{"compound": "corundum-type Ga2O3", "system": "interstitial argon (Ar_i)", "method": "HSE06", "distance from the Ar atom to its nearest neighbour, Ga (charge +2) [Å]": 2.23, "distance from the Ar atom to its nearest neighbour, O (charge 0) [Å]": 2.27}